{"formula": "Ba4GeO12Ti3", "sg": "R3m", "xc": "r2SCAN, of the electrons alone", "refractive index (RI)": 2.304, "optical anisotropy Δn": 0.038}
{"formula": "AsF6Sb", "sg": "Fdd2", "xc": "r2SCAN, of the electrons alone, at long wavelengths", "refractive index (RI)": 1.567, "optical anisotropy Δn": 0.077}
{"formula": "Cu3Mg2P4Ta", "sg": "P-42m", "xc": "LDA, of the electrons alone, at long wavelengths", "refractive index (RI)": 3.253, "optical anisotropy Δn": 0.162}
{"formula": "Na2NiF6", "sg": "P321", "xc": "r2SCAN, of the electrons alone, at long wavelengths", "refractive index (RI)": 1.510, "optical anisotropy Δn": 0.030}
{"formula": "S28Ti9Zr5", "sg": "P2/m", "xc": "r2SCAN, of the electrons alone, at long wavelengths", "refractive index (RI)": 3.479, "optical anisotropy Δn": 1.262}
{"formula": "F10LuTlZr", "sg": "P21", "xc": "r2SCAN, of the electrons alone, at long wavelengths", "refractive index (RI)": 1.498, "optical anisotropy Δn": 0.008}
{"formula": "BF3Lu2O3", "sg": "R32", "xc": "r2SCAN, of the electrons alone, at long wavelengths", "refractive index (RI)": 1.648, "optical anisotropy Δn": 0.030}
{"formula": "Ag2AsK", "sg": "I4/mmm", "xc": "r2SCAN, of the electrons alone", "refractive index (RI)": 2.935}